Task: estimate the r2SCAN, of the electrons alone, at long wavelengths result for LiNbO3-type MgSnO3.
Answer: linear birefringence 0.007 and refractive index n 1.935

Q: What does r2SCAN, of the electrons alone, at long wavelengths give for LaGeSbO6 (space group P312)?
A: The linear birefringence is 0.057 and the refractive index n is 1.920.

Task: estimate the r2SCAN, of the electrons alone, at long wavelengths result for two-layer pseudowollastonite (CaSiO3) (space group C2/c).
Answer: linear birefringence 0.040 and refractive index n 1.648
Experiment gives it a refractive index of 1.615 (α, pseudowollastonite). Experiment gives CaSiO3 (wollastonite, P-1) a size of the birefringence of 0.014 (single crystal, at 589 nm).

Task: estimate the r2SCAN, of the electrons alone, at long wavelengths result for As2O3 (space group P21).
Answer: linear birefringence 0.177 and refractive index n 1.910
In experiments on As2O3 (arsenolite, Fd-3m), the refractive index is 1.754 (at 589 nm). In experiments on As2O3 (claudetite, P21/c), the size of the birefringence is 0.14 (greatest minus least index).